We ran PET-OMat-S (machine-learned potential) on CaLa3Pt2 (Pmc21) (remark: without LO-TO splitting) and found that its highest zone-center phonon is 175 cm⁻¹.
When Ti5InBi2 (I4/mcm) is calculated with DFT-PBEsol (remark: without LO-TO splitting), the highest zone-center phonon is 290 cm⁻¹.
We ran DFT (r2SCAN) on Co3Cr (#139) (remark: doubtful; without LO-TO splitting) and found that its highest zone-center phonon is 305 cm⁻¹.
We ran PET-OMAD-S (machine-learned potential) on KNaCd2Sb2 (P-3m1) (remark: without LO-TO splitting) and found that its highest zone-center phonon is 177 cm⁻¹.
We ran PET-OMAD-S (machine-learned potential) on Al2Cu3Ti (#194) (remark: without LO-TO splitting) and found that its highest zone-center phonon is 334 cm⁻¹.
We ran rVV10 on B2F8Mg (#12) (remark: without LO-TO splitting) and found that its highest zone-center phonon is 1177 cm⁻¹.
When MgCd2Zn2S5 (Cm) is calculated with DFT-PBEsol (remark: without LO-TO splitting), the highest zone-center phonon is 363 cm⁻¹.
When Co2V2Zn (#127) is calculated with DFT-PBEsol (remark: without LO-TO splitting), the highest zone-center phonon is 329 cm⁻¹.